First-principles data

Fr6Se2IBr in P-6m2, +2% biaxial strain in the (0001) plane, other dimensions held / HSE / calculated E_gap: 2.00 eV